At the PBEsol level, CuIr7 (Fm-3m) shows a density of states within about 0.2 eV of the Fermi level of 1.335 states/eV per atom.